First-principles data

alpha-AlF3 (R-3c, no. 167), substitutional Pt impurity at the Al site (Pt_{Al}) / DD-RSH-CAM (remark: this charge state isn't settled) / nearest-neighbour Pt–Al distance, charge state -4 2.25 Å / Pt off-site displacement, q = -4 1.30 Å